triclinic Cr3VTe8 (space group #2) was studied in r2SCAN+rVV10, where its Cr 3d orbital occupancy per atom equals 5.0, its band center ε_3d − E_F of occupied Cr states equals -1.93 eV, its V 3d orbital occupancy per atom equals 3.8, its band center ε_3d − E_F of occupied V states equals -1.72 eV, its Te 5s orbital occupancy per atom equals 1.8 and its band center ε_5s − E_F of occupied Te states equals -10.94 eV. tetragonal Ba2HI2Cl (space group #115) was studied in r2SCAN+rVV10, where its Ba 5p orbital occupancy per atom equals 6.0, its barium 5p band centre (filled states only, valence band top at zero) equals -12.16 eV, its H 1s orbital occupancy per atom equals 1.7, its hydrogen 1s band centre (filled states only, valence band top at zero) equals -0.22 eV, its I 5p orbital occupancy per atom equals 5.7 and its iodine 5p band centre (filled states only, valence band top at zero) equals -1.67 eV. Within r²SCAN, monoclinic Cs2Ca2Si3O9 (space group #7) is found to have a Cs 5p orbital occupancy per atom of 5.9, a cesium 5p band centre (filled states only, valence band top at zero) of -6.57 eV, a Si 3p orbital occupancy per atom of 0.9, a silicon 3p band centre (filled states only, valence band top at zero) of -3.84 eV, an O 2p orbital occupancy per atom of 5.2 and an oxygen 2p band centre (filled states only, valence band top at zero) of -1.98 eV. Ni2(TeO3)Cl2 (space group P21/m) was studied in r2SCAN+U+rVV10, where its Cl 3p orbital occupancy per atom equals 5.6, its chlorine 3p band centre (filled states only, valence band top at zero) equals -2.38 eV, its O 2p orbital occupancy per atom equals 5.1 and its oxygen 2p band centre (filled states only, valence band top at zero) equals -3.32 eV. orthorhombic Ba3Ca4Ag4 (space group #71) was studied in r²SCAN, where its Ba 5p orbital occupancy per atom equals 6.0, its band center ε_5p − E_F of occupied Ba states equals -14.46 eV, its Ag 4d orbital occupancy per atom equals 9.9 and its band center ε_4d − E_F of occupied Ag states equals -4.99 eV. Within r²SCAN, Nb4MoGe3 (space group I4/mcm) is found to have a Ge 4p orbital occupancy per atom of 2.8 and a band center ε_4p − E_F of occupied Ge states of -3.87 eV. rhombohedral Ti8C5 (space group #166) was studied in r²SCAN, where its Ti 3d orbital occupancy per atom equals 2.8, its band center ε_3d − E_F of occupied Ti states equals -2.26 eV, its C 2p orbital occupancy per atom equals 3.4 and its band center ε_2p − E_F of occupied C states equals -3.33 eV. orthorhombic Sr3Ni2 (space group #65) was studied in r²SCAN, where its Ni 3d orbital occupancy per atom equals 9.1 and its band center ε_3d − E_F of occupied Ni states equals -1.52 eV. orthorhombic Mg5Pd2Ag (space group #55) was studied in r²SCAN, where its Pd 4d orbital occupancy per atom equals 9.7, its band center ε_4d − E_F of occupied Pd states equals -3.06 eV, its Ag 4d orbital occupancy per atom equals 9.9 and its band center ε_4d − E_F of occupied Ag states equals -5.68 eV. Within r²SCAN, tetragonal CrPd6Ga (space group #123) is found to have a Ga 4p orbital occupancy per atom of 2.0 and a band center ε_4p − E_F of occupied Ga states of -3.97 eV. C12H8N2O7S (space group Cc) was studied in r2SCAN+rVV10, where its N 2p orbital occupancy per atom equals 1.9, its nitrogen 2p band centre (filled states only, valence band top at zero) equals -7.29 eV, its S 3p orbital occupancy per atom equals 1.5 and its sulfur 3p band centre (filled states only, valence band top at zero) equals -6.99 eV. Within r2SCAN+rVV10, BiGa2AlSe6 (space group C2/c) is found to have a Bi 6s orbital occupancy per atom of 2.0, a bismuth 6s band centre (filled states only, valence band top at zero) of -9.75 eV, a Bi 6p orbital occupancy per atom of 2.3, a Ga 4s orbital occupancy per atom of 1.0, a gallium 4s band centre (filled states only, valence band top at zero) of -7.03 eV and a Ga 4p orbital occupancy per atom of 1.7. tetragonal La4Cu4O4SeS3 (space group #99) was studied in r²SCAN, where its La 5d orbital occupancy per atom equals 1.3, its lanthanum 5d band centre (filled states only, valence band top at zero) equals -3.91 eV, its La 4f orbital occupancy per atom equals 0.2, its lanthanum 4f band centre (filled states only, valence band top at zero) equals -2.93 eV, its Cu 3d orbital occupancy per atom equals 9.8 and its copper 3d band centre (filled states only, valence band top at zero) equals -2.08 eV. orthorhombic CaAuZnGa2 (space group #44) was studied in r²SCAN, where its Ga 4p orbital occupancy per atom equals 2.8 and its band center ε_4p − E_F of occupied Ga states equals -3.08 eV. Th4GeAsS2 (space group P2/m) was studied in r2SCAN+rVV10, where its Ge 4p orbital occupancy per atom equals 2.9, its band center ε_4p − E_F of occupied Ge states equals -2.05 eV, its As 4s orbital occupancy per atom equals 1.4, its band center ε_4s − E_F of occupied As states equals -11.09 eV, its As 4p orbital occupancy per atom equals 3.6 and its band center ε_4p − E_F of occupied As states equals -3.21 eV. Y2InS (space group R-3m) was studied in r2SCAN+rVV10, where its S 3p orbital occupancy per atom equals 4.6 and its band center ε_3p − E_F of occupied S states equals -5.25 eV. Within r²SCAN, La6PdZn5 (space group Cmmm) is found to have a La 5d orbital occupancy per atom of 2.5, a band center ε_5d − E_F of occupied La states of -1.70 eV, a La 4f orbital occupancy per atom of 0.2, a band center ε_4f − E_F of occupied La states of -1.13 eV, a Pd 4d orbital occupancy per atom of 9.2 and a band center ε_4d − E_F of occupied Pd states of -3.18 eV. Within r²SCAN, tetragonal LaRh2PdB (space group #123) is found to have a Pd 4d orbital occupancy per atom of 9.1, a band center ε_4d − E_F of occupied Pd states of -4.09 eV, a B 2p orbital occupancy per atom of 2.4 and a band center ε_2p − E_F of occupied B states of -4.71 eV. hexagonal Sc3PdGa3Ge2 (space group #189) was studied in r²SCAN, where its Ga 4p orbital occupancy per atom equals 2.3, its band center ε_4p − E_F of occupied Ga states equals -4.11 eV, its Ge 4s orbital occupancy per atom equals 1.3, its band center ε_4s − E_F of occupied Ge states equals -9.51 eV, its Ge 4p orbital occupancy per atom equals 3.1 and its band center ε_4p − E_F of occupied Ge states equals -3.65 eV. Within r²SCAN, MgRhPt2B (space group P4/mmm) is found to have a Rh 4d orbital occupancy per atom of 8.5, a band center ε_4d − E_F of occupied Rh states of -2.44 eV, a Pt 5d orbital occupancy per atom of 9.0, a band center ε_5d − E_F of occupied Pt states of -3.69 eV, a B 2p orbital occupancy per atom of 2.6 and a band center ε_2p − E_F of occupied B states of -5.50 eV. Within r²SCAN, monoclinic Sr2Pt2Sn3 (space group #12) is found to have a Pt 5d orbital occupancy per atom of 9.2, a band center ε_5d − E_F of occupied Pt states of -3.45 eV, a Sn 5s orbital occupancy per atom of 1.6, a band center ε_5s − E_F of occupied Sn states of -7.55 eV, a Sn 5p orbital occupancy per atom of 3.0 and a band center ε_5p − E_F of occupied Sn states of -3.11 eV. Within r²SCAN, P3Te2O12 (space group R-3) is found to have a P 3p orbital occupancy per atom of 1.0, a phosphorus 3p band centre (filled states only, valence band top at zero) of -6.29 eV, a Te 5s orbital occupancy per atom of 1.5, a tellurium 5s band centre (filled states only, valence band top at zero) of -9.40 eV, a Te 5p orbital occupancy per atom of 1.6 and a tellurium 5p band centre (filled states only, valence band top at zero) of -7.41 eV. orthorhombic La2Mg4CoPt (space group #38) was studied in r²SCAN, where its Pt 5d orbital occupancy per atom equals 9.2 and its band center ε_5d − E_F of occupied Pt states equals -3.53 eV. Within r²SCAN, tetragonal CsLaNb2O7 (space group #123) is found to have a Cs 5p orbital occupancy per atom of 6.0, a cesium 5p band centre (filled states only, valence band top at zero) of -6.54 eV, a La 5d orbital occupancy per atom of 1.1, a lanthanum 5d band centre (filled states only, valence band top at zero) of -2.74 eV, a La 4f orbital occupancy per atom of 0.2 and a lanthanum 4f band centre (filled states only, valence band top at zero) of -1.65 eV.